Calculated properties

a-InGaO (In:Ga = 1:1), O atom (of those within 4 Å) whose 1s level changes most at an O vacancy holding one H (charge -1; with two electrons trapped on metals)
functional: HSE06 ΔSCF on r2SCAN geometries
remark: not checked against measurements; a learned potential made the glass; some sites may ionize in a larger cell; some sites aren't minima in HSE06; some sites include a lasting rearrangement of the glass; most sites are probably less stable than at charge +1
O 1s ΔBE spread (1σ over 33 sites): 0.60 eV

amorphous In-Zn oxide (In:Zn = 5:1), O atom (of those within 4 Å) whose 1s level changes most at an O vacancy (charge +2)
functional: HSE06 ΔSCF on r2SCAN geometries
remark: not checked against measurements; a learned potential made the glass; some sites aren't minima in HSE06; some sites include a lasting rearrangement of the glass
O 1s ΔBE spread (1σ over 34 sites): 0.39 eV

a-In–Ga–Zn–O with cation ratio In:Ga:Zn = 2:1:2, O atom (of those within 4 Å) whose 1s level changes most at an O vacancy holding one H (charge -1; with two electrons trapped on metals)
functional: HSE06 ΔSCF on r2SCAN geometries
remark: not checked against measurements; a learned potential made the glass; most sites may ionize in a larger cell; some sites aren't minima in HSE06; some sites include a lasting rearrangement of the glass; most sites are probably less stable than at charge +1
O 1s ΔBE spread (1σ over 25 sites): 0.58 eV

amorphous In-Ga-Zn oxide (In:Ga:Zn = 2:1:1), hydroxyl's O at an O vacancy holding two H (charge +2)
functional: r2SCAN ΔSCF
remark: a learned potential made the glass; some sites include a lasting rearrangement of the glass
O 1s ΔBE spread (1σ over 8 sites): 0.36 eV